Computed values

crystal; system; functional; remark; result
InGaZnO4 in the amorphous phase; "O atom (bonded to 1 In, 2 Ga and 1 Zn; 2.71 Å from the defect) at an O vacancy holding one H (charge -1; as H on metal; the missing O was bonded to 2 In and 1 Ga; nearest metals In at 1.9 Å, In at 2.5 Å, Ga at 3.1 Å, Ga at 3.7 Å and Ga at 3.8 Å)"; LAK on r2SCAN geometries; "such values missed their lab check; a learned potential made the glass; it may ionize in a larger cell; metals trap two of the electrons, and in HSE06 such forms are almost never as stable as charge +1"; ¹⁷O quadrupolar coupling constant C_Q 3.10 MHz
amorphous In-Ga-Zn oxide (In:Ga:Zn = 4:1:1); "O atom (bonded to 3 In and 1 Ga; 3.08 Å from the defect) at an O vacancy holding one H (charge +1; as H on metal; the missing O was bonded to 2 In, 1 Ga and 1 Zn; nearest metals Ga at 2.0 Å, Zn at 2.2 Å, In at 2.4 Å, In at 2.6 Å and In at 2.8 Å)"; HSE06 on r2SCAN geometries; "such values missed their lab check; a learned potential made the glass"; ¹⁷O quadrupolar coupling constant C_Q 3.90 MHz
non-crystalline In–Ga–Zn oxide with [In]:[Ga]:[Zn] = 1:1:2; "O atom (of a hydroxyl; neighbours Zn at 1.95 Å (which has 4 O), Ga at 2.04 Å (5 O), In at 2.62 Å (4 O); H at 0.981 Å; 0.98 Å from the defect) at interstitial H (charge -1; as a hydroxyl; nearest metals Zn at 2.4 Å, Ga at 2.6 Å, Ga at 2.7 Å, Zn at 3.0 Å and Ga at 3.0 Å)"; DFT-r2SCAN; "such values missed their lab check; a learned potential made the glass; metals trap two of the electrons, and in HSE06 such forms are almost never as stable as charge +1"; "¹⁷O quadrupolar coupling constant C_Q -5.94 MHz; quadrupolar asymmetry parameter η_Q 0.74"
non-crystalline In–Ga–Zn oxide with [In]:[Ga]:[Zn] = 1:1:4; "O atom (bonded to 2 In, 1 Ga and 1 Zn; 2.95 Å from the defect) at an O vacancy (charge 0; the missing O was bonded to 1 In and 3 Zn; nearest metals Zn at 1.5 Å, Zn at 1.7 Å, Zn at 1.8 Å, In at 2.3 Å and Zn at 3.3 Å)"; LAK on r2SCAN geometries; "such values missed their lab check; a learned potential made the glass"; ¹⁷O quadrupolar coupling constant C_Q 1.93 MHz
amorphous gallium zinc oxide with an atomic Ga:Zn ratio of 5:1; "O atom (bonded to 3 Ga; 2.96 Å from the defect) at interstitial H (charge -1; as a hydroxyl; nearest metals Ga at 2.4 Å, Ga at 2.6 Å, Ga at 2.6 Å, Ga at 2.8 Å and Zn at 2.8 Å)"; HSE06 on r2SCAN geometries; "such values missed their lab check; a learned potential made the glass; it may ionize in a larger cell; metals trap two of the electrons, and in HSE06 such forms are almost never as stable as charge +1; includes a lasting rearrangement of the glass; the sign means little, as η is near 1"; ¹⁷O quadrupolar coupling constant C_Q -4.54 MHz
non-crystalline In–Ga–Zn oxide with [In]:[Ga]:[Zn] = 10:1:1; O atom (bonded to 3 In and 1 Zn at 1.95 to 2.26 Å), defect-free, melt-quenched sample 2; HSE06 on r2SCAN geometries; "such values missed their lab check; a learned potential made the glass"; ¹⁷O quadrupolar coupling constant C_Q -1.72 MHz
amorphous In-Ga-Zn oxide (In:Ga:Zn = 1:3:2); "O atom (neighbours Ga at 1.88 Å (which has 5 O), Zn at 2.01 Å (4 O), Zn at 2.02 Å (4 O), Ga at 2.07 Å (4 O); 2.43 Å from the defect) at interstitial H (charge -1; as H on metal; nearest metals Ga at 1.5 Å, Zn at 2.6 Å, Ga at 3.0 Å, Ga at 3.0 Å and Ga at 3.1 Å)"; HSE06 on r2SCAN geometries; "such values missed their lab check; a learned potential made the glass; usually not the lowest form at this charge"; "¹⁷O quadrupolar coupling constant C_Q -2.49 MHz; quadrupolar asymmetry parameter η_Q 0.43"
amorphous gallium zinc oxide with an atomic Ga:Zn ratio of 1:2; "O atom (neighbours Zn at 1.97 Å (which has 4 O), Zn at 1.99 Å (4 O), Ga at 2.06 Å (5 O), Zn at 2.11 Å (5 O); 2.62 Å from the defect) at an O vacancy (charge +2; the missing O was bonded to 4 Zn; nearest metals Zn at 2.2 Å, Zn at 2.6 Å, Zn at 3.0 Å, Ga at 3.1 Å and Zn at 3.2 Å)"; HSE06 on r2SCAN geometries; "such values missed their lab check; a learned potential made the glass; the sign means little, as η is near 1"; "¹⁷O quadrupolar coupling constant C_Q -2.41 MHz; quadrupolar asymmetry parameter η_Q 1"